LAK on r2SCAN geometries run on amorphous InGaZnO4 of low density (5.24 g/cm³), O atom (bonded to 2 In and 2 Ga; to 2 In and 1 Ga without the defect; 2.94 Å from the defect) at an O vacancy holding one H (charge -1; as H on metal; the missing O was bonded to 1 In, 1 Ga and 1 Zn; nearest metals Ga at 1.7 Å, Zn at 1.9 Å, Zn at 2.9 Å, In at 3.2 Å and In at 3.6 Å) (remark: such values missed their lab check; a learned potential made the glass; it may ionize in a larger cell; metals trap two of the electrons, and in HSE06 such forms are almost never as stable as charge +1) finished: quadrupole coupling C_Q of ¹⁷O = 2.12 MHz
r2SCAN run on amorphous In-Ga-O with In:Ga = 1:1, O atom (bonded to 1 In and 2 Ga; 2.87 Å from the defect) at an O vacancy (charge 0; the missing O was bonded to 1 In and 3 Ga; nearest metals In at 1.5 Å, Ga at 1.6 Å, Ga at 2.7 Å, Ga at 2.7 Å and Ga at 3.1 Å) (remark: such values missed their lab check; a learned potential made the glass; includes a lasting rearrangement of the glass) finished: quadrupole coupling C_Q of ¹⁷O = 4.90 MHz, field-gradient asymmetry η = 0.51
LAK on r2SCAN geometries run on a-InGaZnO (In:Ga:Zn = 3:1:2), O atom (bonded to 2 In and 1 Zn; to 3 In without the defect; 3.90 Å from the defect) at an O vacancy (charge +2; the missing O was bonded to 2 In and 1 Zn; nearest metals Zn at 2.0 Å, In at 2.3 Å, In at 2.6 Å, Ga at 3.2 Å and Zn at 3.3 Å) (remark: such values missed their lab check; a learned potential made the glass; the sign means little, as η is near 1) finished: quadrupole coupling C_Q of ¹⁷O = -3.73 MHz